Compound	System	Theory	Remark	Quadrupole coupling C_Q of ⁶⁷Zn [MHz]
InGaZnO4 in a low-density amorphous state at 5.24 g/cm³	Zn atom (bonded to 5 O at 1.91 to 2.42 Å), defect-free, quenched sample 2	HSE06 on r2SCAN geometries	such values missed their lab check; a learned potential made the glass	-32.4